compound  space group  case  functional  result
PdNb2S4Se2  C2/m  -  r2SCAN+D3(BJ)  lattice constant a 12.14 Å; lattice constant b 3.301 Å; lattice constant c 9.953 Å; density 5.304 g/cm³; mean distance to the nearest neighbour 2.425 Å; β of the conventional cell 114.8 °
TaWSe4  P-6m2  -  r2SCAN+rVV10  lattice constant a 3.382 Å; lattice constant c 13.06 Å
Ta3ReS6Se2  Cm  Sb_Se center, 1 in 4  r2SCAN+D3(BJ)  lattice constant a 6.555 Å; lattice constant b 25.90 Å; lattice constant c 3.246 Å; mean distance from the doped site to its 3 nearest neighbours 2.888 Å; change in volume per atom 1.968 %
TaWS4  P-6m2  Cr_W center, 1 in 4  r2SCAN+D3(BJ)  lattice constant a 3.235 Å; lattice constant c 12.25 Å; mean distance from the doped site to its 6 nearest neighbours 2.352 Å; change in volume per atom -0.951 %
ZrVB4  P6/mmm  Y_Zr center, 1 in 4  DFT-r2SCAN  lattice constant a 3.083 Å; lattice constant c 6.677 Å; mean distance from the doped site to its 12 nearest neighbours 2.571 Å; change in volume per atom 1.753 %
Cs2NaLiTe2  P-4m2  I_Te center, 1 in 8  DFT-r2SCAN  lattice constant a 5.255 Å; lattice constant c 8.466 Å; mean distance from the doped site to its 4 nearest neighbours 3.393 Å; change in volume per atom 1.541 %
Y8BTe4S3  R-3m  -  DFT-r2SCAN  lattice constant a 8.113 Å; lattice constant c 21.01 Å
Ni2In2Bi  P3m1  -  DFT-r2SCAN  lattice constant a 4.435 Å; lattice constant c 5.625 Å
RuCoNiAl3  P4mm  Pb substituting for Al (next to 6 Al, 4 Co and 4 Ni), 1 in 12  DFT-PBEsol  lattice constant a 2.970 Å; lattice constant c 8.530 Å; mean distance from the doped site to its 14 nearest neighbours 2.745 Å; change in volume per atom 3.504 %
MnPdS2  R-3m  -  DFT-r2SCAN  lattice constant a 3.366 Å; lattice constant c 21.63 Å; density 5.293 g/cm³; mean distance to the nearest neighbour 2.293 Å; shortest distance between two atoms 2.272 Å
Ge3Si2  C2/c  Ga_Ge center (site 1 of 3), 1 in 18  DFT-r2SCAN  lattice constant a 5.554 Å; lattice constant b 27.95 Å; lattice constant c 3.934 Å; mean distance from the doped site to its 4 nearest neighbours 2.414 Å; change in volume per atom 0.111 %
WMoSSe3  Pmm2  Cl_S center, 1 in 8  r2SCAN+D3(BJ)  lattice constant a 3.279 Å; lattice constant b 12.90 Å; lattice constant c 5.659 Å; mean distance from the doped site to its 3 nearest neighbours 2.548 Å; change in volume per atom 0.367 %
Na2TcI6  R-3  -  r2SCAN+rVV10  lattice constant a 7.500 Å; lattice constant c 18.83 Å; density 4.915 g/cm³; mean distance to the nearest neighbour 2.810 Å; mean spacing of the layers 6.278 Å
Ru15Rh  Amm2  -  DFT-r2SCAN  lattice constant a 2.704 Å; lattice constant b 8.525 Å; lattice constant c 18.75 Å
Sc3Pt3CuGe2  P-62m  -  DFT-r2SCAN  lattice constant a 6.598 Å; lattice constant c 3.969 Å; density 10.31 g/cm³; mean distance to the nearest neighbour 2.586 Å; shortest distance between two atoms 2.539 Å
V3B2  P4/mbm  In_V center (6-fold site), 1 in 18  DFT-r2SCAN  lattice constant a 5.740 Å; lattice constant c 3.050 Å; mean distance from the doped site to its 6 nearest neighbours 2.409 Å; change in volume per atom 2.893 %
Ba3Sr2In4  P-3m1  -  DFT-r2SCAN  lattice constant a 5.953 Å; lattice constant c 11.15 Å; density 5.077 g/cm³; mean distance to the nearest neighbour 3.430 Å; shortest distance between two atoms 3.261 Å
Na5NpO6  C2/m  N_O center (site 1 of 2), 1 in 18  DFT-PBEsol  lattice constant a 5.813 Å; lattice constant b 9.952 Å; lattice constant c 5.755 Å; mean distance from the doped site to its nearest neighbour 1.924 Å; change in volume per atom 0.517 %
stannite copper cadmium tin sulfide  I-42m  Hg_Cd center, 1 in 4  DFT-r2SCAN  lattice constant a 5.585 Å; lattice constant c 10.89 Å; mean distance from the doped site to its 4 nearest neighbours 2.568 Å; change in volume per atom 0.158 %
AgNCO  P2_1/m  Se_C center, 1 in 8  r2SCAN+rVV10  lattice constant a 3.411 Å; lattice constant b 6.039 Å; lattice constant c 5.571 Å; mean distance from the doped site to its 2 nearest neighbours 1.682 Å; change in volume per atom 2.044 %
WMo3  P2/m  -  DFT-r2SCAN  lattice constant a 2.734 Å; lattice constant b 4.459 Å; lattice constant c 5.233 Å
Fe5Pt2Pd2Ni  P4mm  -  DFT-PBEsol  lattice constant a 2.648 Å; lattice constant c 18.30 Å; density 12.17 g/cm³; mean distance to the nearest neighbour 2.598 Å; shortest distance between two atoms 2.483 Å
Hf4C3N  -  (110) surface slab, about 11 Å thick ({100} on the underlying cubic axes)  DFT-PBEsol  lattice constant a 4.580 Å; lattice constant b 9.181 Å; mean distance to the nearest neighbour 2.224 Å; height between the outermost atoms 9.227 Å
Ba3UAgS6  R-3c  Ta_U center, 1 in 4  DFT-PBEsol  lattice constant a 12.02 Å; lattice constant c 13.67 Å; mean distance from the doped site to its 6 nearest neighbours 2.460 Å; change in volume per atom -1.419 %